First-principles data

[r²SCAN+rVV10] monoclinic InSe₂ (#12): step in the vacuum level across a free layer = 0.00 eV
[r²SCAN+rVV10] hexagonal ZrMo₃Te₆I₂ (#194): step in the vacuum level across a free layer = 0.00 eV